interstitial H in amorphous In-W-O with an In/W atomic ratio of 5/1, model 5 (165 atoms/cell) by r2SCAN + transition-state theory (remark: a learned potential made the glass; the activation energy is too high, to judge by measurements on In-Ga-Zn oxides) -> log10 of the defect's diffusivity in cm²/s (charge +1, at 100 °C) -15.4, log10 of the defect's diffusivity in cm²/s (charge +1, at 200 °C) -12.6, log10 of the defect's diffusivity in cm²/s (charge +1, at 300 °C) -10.8, log10 of the defect's diffusivity in cm²/s (charge +1, at 400 °C) -9.5